Calculated properties

formula & symmetry & system & functional & remark & result \\
\hline
monoclinic hafnia & - & H–Al defect pair (H$_{i}$–Al$_{Hf}$), spin state with total moment 1 μB for defect charge -1 and 0 μB for defect charge -2, metastable form of the defect at charge -1 & r2SCAN + one-dimensional multiphonon theory with HSE06 coupling & one charge is never the lowest (negative U); it has rearranged away from the named sites; one vibration describes it poorly; depends on where the coupling is taken; such values missed their lab check badly, and real capture can be far faster & direct multiphonon capture cross-section at 300 K (electron capture at charge -1) 6.6e-20 cm² \\
amorphous phase of In-Ga-Zn-O with 3:1:2 cation stoichiometry & - & O atom (bonded to 1 In and 3 Ga at 1.95 to 2.26 Å), pristine, quenched model 2 & r²SCAN & such values missed their lab check; a learned potential made the glass & quadrupole coupling C_Q of ¹⁷O 1.69 MHz; field-gradient asymmetry η 0.63 \\
layered hexagonal GaN doped with 8.33 cat% Nd, held flat & - & relaxed lattice parameters and positions (zero stress), one Ga$_{44}$Nd$_{4}$N$_{48}$ SQS, no configurational averaging & HSE06 on r2SCAN+rVV10 geometries & this method missed its lab check; 4f levels left out & calculated band gap (counting any defect levels) 2.46 eV \\
gas-phase electron-impact dissociative ionization RuH$_{2}$F + e⁻ → F⁺ + RuH$_{2}$ + 2e⁻ & - & - & ωB97M-V//ωB97X-D3(BJ) & not checked against measurements; a species has a lower, rearranged form & thermochemical threshold energy at 0 K 21.63 eV \\
hexagonal lanthana & P$\bar{3}$m1 & vacancy–N defect pair (V$_{La}$–N$_{O}$), charge +1, spin 1/2, on the O site with 4 La at a mean 2.39 Å, about C1 symmetry, nucleus: La with 7 O at 2.35 to 2.68 Å and 1 N at 3.24 Å, 3.24 Å from the atom with the most spin & PBEsol on HSE06 geometries & - & net spin on the atom (in its Voronoi cell) 0.009 electrons \\
scandium trialuminide & Pm$\bar{3}$m & suspended (110)-oriented film, 0.72 nm in thickness,, 5 atomic layers thick, Al-terminated top and bottom, current in the [001] direction at 300 K & RPBE on rescaled r2SCAN geometries & not checked against measurements & ballistic conductance per width 7.31 G₀/nm; ballistic conductance per cross-sectional area 0.775 ×10¹⁵ S/m²; ratio to the bulk's ballistic conductance per area 1.35; ratio to the bulk's conductivity (at the same constant relaxation time) 1.00 \\
β-silicon nitride & - & vacancy–vacancy defect pair (V$_{Si}$–V$_{N}$), 3-coordinate N site, mean N–Si bond length 1.73 Å, spin-only moments 2 μB (charge +1) and 1 μB (charge 0) & r²SCAN & such energies were too low in their lab check & vertical emission energy if radiative (electron capture at charge +1) 3.88 eV; vertical photoionization energy (hole release from charge +1) 1.11 eV \\
crystalline TiO$_{2}$ & P42/mnm & etch reaction TiO2(s) + 4 CH3OH(g) → Ti(OCH3)4(g) + 2 H2O(g) & RPBE//r2SCAN+rVV10 & only r2SCAN+rVV10 has a lab check's verdict & overall reaction energy per atom removed -0.09 eV \\
hydrolysis of Si(OH)$_{3}$–OSiH$_{3}$ (a cluster mimicking SiO$_{2}$) at the Si–O bond promoted by NH$_{3}$(aq) & - & microsolvated by 3 extra waters, 1 mol/L etchant, associative route & r2SCAN-D4/SMD//B3LYP-D4 & this method missed its lab check & Gibbs energy of the reactant complex relative to the separated reactants (25 °C) 0.4 kJ/mol; Gibbs energy of the first transition state relative to the separated reactants (Si-O forms and H transfer, 25 °C) 46.0 kJ/mol; Gibbs energy of the intermediate relative to the separated reactants (adduct, 25 °C) 32.8 kJ/mol; Gibbs energy of the second transition state relative to the separated reactants (Si-O breaks, 25 °C) 53.2 kJ/mol; Gibbs energy of the product complex relative to the separated reactants (25 °C) 4.2 kJ/mol \\
gas-phase oxidative addition Ru(CH3)Cp(CO) + NH3 → RuH(CH3)(NH2)Cp(CO) & - & - & ωB97M-V//ωB97X-D3(BJ) & this method missed its lab check on transition metals' reaction enthalpies; a species has a lower, rearranged form & reaction enthalpy at 298 K 20.6 kJ/mol; Gibbs energy of reaction at 100 °C and 1 bar 81.4 kJ/mol; Gibbs energy of reaction at 200 °C and 1 bar 97.5 kJ/mol; Gibbs energy of reaction at 300 °C and 1 bar 113.4 kJ/mol; Gibbs energy of reaction at 400 °C and 1 bar 129.1 kJ/mol \\
organosilicate glass (SiCOH) with two methyl groups to three Si (modelled as Si27C18O45H54) & - & reaction Si-CH3 + HF → Si-F + CH4 of one molecule with one Si-CH3 bond, at one 1.83 Å bond picked as typical, with the attacked Si bonded to 3 O and 1 C, and the leaving C to 3 H and 1 Si at angles of 108°, 111° and 113° to the bond & r2SCAN+rVV10 & not checked against measurements; the glass is a bond-switching model & energy of the molecule beside the bond before it reacts (relative to the free gas and the empty glass) -0.43 eV \\
gas-phase reaction cyclo[C(C(CH2)(CH3))CHCHC(CH3)CHCH] → cyclo[C(C(CH2)2)CHCHC(CH3)CHCH] + H & - & - & a collision-limit estimate on r2SCAN-D4//PBE0-D3(BJ) with Lindemann falloff & not checked against measurements & log10 of an upper bound on the rate constant in s⁻¹ (300 °C, in 100 Pa of N2) -14.8 \\
gaseous N,N-dimethylpropylamine (NMe2Pr) & - & C atom (bonded to 2 H, N and C), isolated molecule & r2SCAN on r2SCAN+rVV10 geometries & - & Bader charge of C (ground state) 0.36 e; Bader charge of C (with the core hole, counting its charge) -0.75 e \\
YPtSi & Pnma & r2SCAN structure, axes b < a < c & LAK + Boltzmann transport with a constant relaxation time & the same calculation in r2SCAN missed its lab check on Hall coefficients for a constant mean free path; a component's sign depends on the scattering that is assumed; so anisotropic that a polycrystal's value can lie far from the mean & ordinary weak-field Hall coefficient at 295 K (negative if electron-like) (field along a) 6.84 ×10⁻¹⁰ m³/C; ordinary weak-field Hall coefficient at 295 K (negative if electron-like) (field along b) 0.650 ×10⁻¹⁰ m³/C; ordinary weak-field Hall coefficient at 295 K (negative if electron-like) (field along c) 4.19 ×10⁻¹⁰ m³/C; ordinary weak-field Hall coefficient at 295 K (negative if electron-like) (averaged over directions) 3.89 ×10⁻¹⁰ m³/C \\
reaction MoH2(EtCp)2* → MoH2(EtCp)* + (EtCp)* on Mo(110) & - & - & r2SCAN+rVV10//rev-vdW-DF2 & the same calculation in rev-vdW-DF2 missed its lab check; it probably has a faster way to split & activation barrier from the adsorbed reactant 0.38 eV; energy of the transition state relative to the gas-phase reactant -4.84 eV \\
clean Ir(111) & - & surface Ir atom (bonded to H and 9 Ir, and to Si of the adsorbate; 0.2 Å above the adsorbate-free surface's top heavy atom) beside reacted SiH2 (split into SiH (on Ir) and H (on Ir)), areal coverage of 0.98 per square nanometer & PBEsol ΔSCF on r2SCAN+rVV10 geometries & its lab check passed, but had no case like this; other products may be lower & core-level Ir 4f7/2 binding energy (from the Fermi level, calibrated to one measured line) 60.68 eV; core-level Ir 4f7/2 binding-energy shift (relative to the substrate's own line) -0.12 eV \\